DFT-PBEsol predicts that Zn2MgS3 (I-4m2, tetragonal) has a formation energy of -1.0 eV per atom. DFT-PBEsol predicts that TiSiRu2 (P4/mmm, tetragonal) has a density of 8.830 g/cm³, a mean distance to the nearest neighbour of 2.571 Å, a mean distance from Ti to its 8 nearest neighbours of 2.571 Å and a mean distance from Si to its 8 nearest neighbours of 2.571 Å. PET-OMAD-S (machine-learned potential) predicts that TiOS (P213) has a bulk modulus of 151 GPa. DFT-r2SCAN gives GeSi3 (P3m1, trigonal) (-2% biaxial strain in the (0001) plane) an energy relative to the unstrained cell of 12.47 meV/atom and a mean in-plane stress, positive in tension of -4.945 GPa. DFT-PBEsol gives RuCuAl2 (P4/mmm) a lattice constant a of 3.039 Å, a lattice constant c of 5.650 Å, a density of 6.954 g/cm³ and a mean distance to the nearest neighbour of 2.561 Å. DFT-PBEsol gives AlCuIr (P3m1, trigonal) a lowest optical phonon at the zone centre (negative if imaginary) of 95.71 cm⁻¹, a resistivity from phonons at 300 K (in the basal plane) of 17.02 μΩ cm, a resistivity from phonons at 300 K (along c) of 19.07 μΩ cm, an electron-phonon coupling constant λ of 0.487 and an electrons' mean free path at 300 K of 6.459 nm. DFT-PBE gives L12 Ni3Ge a mean Fermi velocity of 1.598 10⁵ m/s. DFT-PBEsol predicts that SrBa3F8 (Pm-3m, cubic) has a static dielectric constant of 8. HSE06@PBE gives beta-cristobalite silicon(IV) oxide (I-42d, tetragonal) a computed band gap of 7.6 eV. Experiment gives SiO2 (amorphous, fused silica) a band gap of 8.9 eV. DFT-PBEsol predicts that TiSc2B6 (R-3m, rhombohedral) has a bulk modulus of 220 GPa. DFT-PBEsol predicts that lanthanum oxide chloride (P4/nmm, tetragonal) (at 1.5 GPa) (remark: doubtful) has a hole mass (harmonic mean over directions) of 1.469 m_e. DFT-r2SCAN predicts that Cu3Au-type PbPd3 has a mean Fermi velocity of 2.320 10⁵ m/s.